| compound | space group | case | theory | remark | result |
|---|---|---|---|---|---|
| borophosphosilicate glass with three B and two P to 14 Si (modelled as Si28B6P4O75) | - | one CH4 molecule, at one cell's lowest site, centred 2.97 Å from the nearest atom of the undisturbed glass, closest contact H to O 2.52 Å, at rest | r²SCAN+rVV10 | the glass is a bond-switching model | sum of the net Bader charges of the molecule's atoms 0.02 e; greatest distance between bonded atoms of the molecule 1.094 Å; largest single-atom displacement of the glass network 0.13 Å; host strain energy 0.02 eV |
| monoclinic ZrO2 | #14 | H-F pair (H_i–F_i), lowest-energy structure taken separately for each charge | HSE06 | the pair may not be bound; not checked against measurements | P_min (q = -2, E_F at VBM), lowest principal value of the elastic dipole tensor P_ij (P > 0 for expansion) 1.2 eV; intermediate principal value of the elastic dipole tensor (positive = expansive) for charge state -2, Fermi level at the VBM 5.6 eV; largest principal elastic dipole component, q = -2, Fermi level referenced to and set at the VBM (positive sign for lattice dilation) 8.8 eV |
| underdense amorphous InGaZnO4 of density 5.24 g/cm³ | - | In atom (bonded to 5 O and 1 H; to 6 O without the defect; 2.19 Å from the defect) at an O vacancy holding one H (charge +1; as H on metal; the missing O was bonded to 2 In and 2 Zn; nearest metals In at 2.0 Å, Zn at 2.2 Å, In at 2.2 Å, Zn at 2.3 Å and Ga at 3.4 Å) | HSE06 on r²SCAN geometries | such values missed their lab check, which had only other elements; a learned potential made the glass; the sign means little, as η is near 1 | ¹¹⁵In nuclear quadrupole coupling constant (C_Q) 262 MHz |
| Pca2₁ HfO2 with 3.12% Ca on cation sites, compensated by vacancies on 1.56% of O sites | - | (111) film, +2% epitaxial strain, one Hf31CaO63 SQS supercell | r²SCAN+rVV10 | - | volume per cation 34.04 Å^3; average anion off-centring along the polar direction, relative to the fluorite sites 0.257 Å; in-plane film stress, averaged over the two in-plane directions (tensile > 0) 6.8 GPa |
| amorphous 5:1:6 indium-gallium-zinc oxide | - | O atom (bonded to 1 Ga and 2 Zn; 2.79 Å from the defect) at an O vacancy (charge +2; the missing O was bonded to 1 In, 1 Ga and 2 Zn; nearest metals In at 2.2 Å, Zn at 2.6 Å, Zn at 2.8 Å, Ga at 2.9 Å and Zn at 3.0 Å) | r2SCAN | such values missed their lab check; a learned potential made the glass; the structure isn't a minimum in HSE06 | ¹⁷O C_Q -3.77 MHz; asymmetry η_Q of the quadrupole coupling tensor 0.66 |
| Cu substituting for Si at the Σ5 (310)[001] symmetric tilt grain boundary in diamond-cubic Si | - | substituting on the most compressed Si site, charge 0, one solute atom per 0.94 nm² | r2SCAN | not checked against measurements | segregation energy relative to a substitutional site in bulk Si (negative = favorable segregation) -0.21 eV |
| bare NiSi(010), in the setting Pnma, whose b is the shortest axis | - | C atom (in CH3; bonded to 3 H, and to Si of the surface) of reacted ZnMe2 (split into CH3Zn (on Ni and Si) and CH3 (on Si)), coverage 0.89 per nm² | PBEsol ΔSCF on r²SCAN+rVV10 geometries | its lab check passed, but had no case like this; the thin slab distorts; the surface is metastable, as it has a lower form; other products may be lower | C 1s BE (vs. E_F, one-point calibration to experiment) 283.57 eV |
| CuAu-I ordered InGaAs2 | P-4m2 | vacancy of Ga, an ordered alloy, in its lowest form at each charge | HSE06 | a charge isn't stable at this strain; not checked against measurements | E_f(strained) − E_f(unstrained) for q = -3 at E_F = E_VBM, hydrostatic ΔV/V_0 = +1.5% 73 meV; E_form(ε_biax = +2%) − E_form(ε_biax = 0), (001) plane, q = -3, E_F = E_V 90 meV |
| Ga dangling bond (back-bonds to two As and one O) near Al2O3 on In0.5Ga0.5As(001) with a cation-terminated surface | - | 0.5 Å into the In0.5Ga0.5As from interface 2, the lower cation-terminated (001) face of In0.5Ga0.5As against Al2O3, total charge 0, reaction: Ga-H + H2O → Ga-OH + H2 | r²SCAN+rVV10 | one path at one site in one model; an end point may not be fully relaxed; more than one step, with one saddle converged; not checked against measurements | transition state (TS) energy with the non-interacting neutral passivated defect and H2O gas molecule as the reference 0.01 eV |
| two-atom system of uncharged Pd and Tl in free space | - | lowest potential curve found, separated-atom asymptote set to zero | scalar-relativistic MP2 | not checked against measurements; lacks spin-orbit coupling, which matters here | pair interaction energy at an interatomic distance of 1.8 Å 6.852 eV; pair interaction energy at an interatomic distance of 2 Å 0.912 eV; pair interaction energy at an interatomic distance of 2.2 Å -1.305 eV; pair interaction energy at an interatomic distance of 2.4 Å -1.944 eV |
| H/Ru(0001) (1 ML, fcc hollow) | - | C atom (in CH3O; bonded to 3 H and O) of reacted HCHO (turned into CH3O (with H from the slab, on Ru)), surface concentration Γ = 0.99 nm⁻² | r²SCAN on r²SCAN+rVV10 geometries | other products may be lower | Q_Bader of C (ground state) 0.49 e; atoms-in-molecules (AIM) charge on C with the core vacancy present and its charge counted -0.60 e; gain in QTAIM electron population of the adsorbate due to the core hole (exaggerates the charge transfer) 0.45 |
| amorphous SiO2 with 4.1 OH groups/nm² | - | Ta atom (in Cl3Ta; bonded to 3 Cl, and to 2 O of the surface) of the adsorbed product of the step O-H* + O-TaCl4* → (O)2TaCl3* + HCl (earlier: TaCl5 binds at O-H and loses Cl as HCl), surface concentration Γ = 0.69 nm⁻² | r²SCAN ΔSCF on r²SCAN+rVV10 geometries | its lab check passed, but had no case like this; one small patch, and a learned potential made the glass; the surface is metastable, as it has a lower form; its calibration, in a metal, may not carry over; the product may have lower forms; less sure for a transition metal in a compound | Ta 4f7/2 core-electron binding energy (CEBE) from the adsorbate-free substrate's vacuum level on a scale anchored to one measured line 33.24 eV |
| transformation of S(O)2(OH)(OOH) plus GeH2(SiH3)2 into H2SO4 plus GeH2(SiH3)(OSiH3) under aqueous conditions | - | undissociated solutes at 1 mol L⁻¹ in pure water, no explicit solvent molecules | PBE0-D3(BJ)/SMD//B3LYP-D4 | checked against only a few measurements | ΔG_rxn at 25 °C -419.1 kJ/mol |
| wurtzite-type AlN with antimony substituted on 8.33% of the cation sites | - | relaxed lattice parameters and positions (zero stress), one Al44Sb4N48 SQS, no configurational averaging | HSE06 | not checked against measurements | a lattice parameter 3.141 Å; cell parameter c 5.087 Å |
| the gas-phase dissociation Cu(OtBu)⁻ → Cu⁻ + OtBu | - | - | ωB97M-V//ωB97X-D3(BJ) | not checked against measurements | fragmentation energy at 0 K 2.59 eV |
| the gas-phase reaction Ru(CO)4(PMe3) → Ru(CO)4 + PMe3 | - | - | PBE0-D3(BJ) | - | reactant Ru-P distance to the leaving group 2.353 Å; total Mayer-Wiberg bond order to the leaving ligand 0.51; relaxed force constant (1/compliance constant) of the scissile bond 176 N/m; net charge on the dissociating ligand in the undissociated reactant from Bader analysis 0.34 e; D_e (frozen fragment geometries) 293 kJ/mol |
| P6_3mc ZnO with a substitutional In_Zn concentration of 8.8×10²⁰ cm⁻³ (2.08% of Zn sites) | - | neutral dopants on a regular lattice, r2SCAN cell of the dopant-free crystal, SOC off | r2SCAN | not checked against measurements | E_F relative to the CB edge 1.040 eV |
| splitting of a free OsO4 molecule into neutral OsO3 and O fragments | - | - | CCSD(T)//ωB97X-D3(BJ) | not checked against measurements; some of this molecule's thresholds have a large triples correction | BDE at 0 K 4.43 eV |
| gaseous Ge(OMe) | - | name: methoxogermanium | r²SCAN-D4//ωB97X-D3(BJ) | not checked against measurements | vertical IP 7.01 eV; first adiabatic ionization energy 6.56 eV; VEA 0.65 eV; EA (adiabatic) 0.82 eV; VDE of the anion 0.96 eV |
| WC-type MoP | - | r2SCAN-relaxed structure | LAK + Boltzmann transport with a constant mean free path | the same calculation in r2SCAN missed its lab check; the mean Hall coefficient's sign depends on the scattering that is assumed | ordinary Hall effect (OHE) coefficient in a weak a-axis magnetic field at 295 K (negative for electrons) 1.74 ×10⁻¹⁰ m³/C; initial slope dρ_H/dB of the ordinary Hall resistivity at 295 K for B ∥ c (negative if electron-like) -2.52 ×10⁻¹⁰ m³/C; orientationally averaged weak-field ordinary Hall coefficient at 295 K 0.323 ×10⁻¹⁰ m³/C |
| gaseous Ni(OAc)2 | - | - | ωB97M-V//PBE0-D3(BJ) | a ground state's spin is unsure | ground-state spin multiplicity 3 |
| polar orthorhombic HfO2 containing Si on 6.25% of the cation sites in a planar arrangement, adjacent cation planes normal to the b axis being filled in turn | - | zero stress, Hf30Si2O64 supercell, homogeneous polarization switching via the tetragonal phase | HSE06 on r²SCAN+rVV10 geometries | not checked against measurements; the path passes a structure below both polar states | energy barrier to polarisation reversal, ΔE_b 0.1 meV per formula unit |
| nitrogen substituting for oxygen in amorphous indium gallium zinc oxide (In:Ga:Zn = 10:1:1) | - | O site, d(O–Ga) = 1.84, 1.86 Å and d(O–Zn) = 1.94 Å in the pristine structure, E_F = E_CBM, chemical potentials from ½N2 and ½O2 | DD-PBE0 | a learned potential made the glass; not checked against measurements, and a related check on crystals missed; a single hole may be bound too weakly; one site in one model; includes a lasting rearrangement of the glass | defect formation energy, q = 0 4.14 eV |
| GaN(0001) with H background coverage around the reaction site | - | reaction NH2* + H* → NH* + H2(g) (elimination from an adsorbed fragment; the group's H leaves with the other site's H) at two neighbouring top atoms (Ga-NH2 and Ga-H), H-covered to 0.75 monolayer, 1.05 nm² periodic surface cell | r²SCAN+rVV10 | the surface rearranged as it relaxed | ZPE correction to the barrier -0.15 eV; ΔZPE of reaction (to separated products) -0.26 eV |